Task: estimate the HSE06 result for orthorhombic N₄NbTiW₂ (space group Amm2, no. 38).
Answer: calculated band gap Eg 0.00 eV

Q: What does RS-DDH give for KRbMg3GeP4 (space group P2)?
A: The calculated band gap Eg is 1.88 eV.

Q: What does HSE06+D3(BJ) give for monoclinic AsS₃Zn (space group C2/m, no. 12)?
A: The calculated band gap Eg is 2.68 eV.

Q: What does PBEsol+DMFT give for orthorhombic HfN₄NbZr₂ (space group Pmmm, no. 47)?
A: The calculated band gap Eg is 0.00 eV.

Q: What does HSEsol give for trigonal Pt₅S₃Se₅Te₂ (space group P3m1, no. 156) (-1% biaxial strain in the (0001) plane)?
A: The calculated band gap Eg is 0.00 eV.

Q: What does HSE06 give for rhombohedral CaS₃Sn (space group R3̄c, no. 167)?
A: The calculated band gap Eg is 1.12 eV.
Experiment gives CaS3Sn (orthorhombic, Pnma) a band gap of 1.72 eV (film).

Task: estimate the SCAN+rVV10 result for orthorhombic HgMgSe₂ (space group Pmn2₁, no. 31).
Answer: calculated band gap Eg 1.11 eV

Q: What does LDA give for monoclinic CuO₂Sc (space group C2/m, no. 12)?
A: The calculated band gap Eg is 2.22 eV.
Measurements on CuO2Sc (phase not stated) find a band gap of 3.5 eV.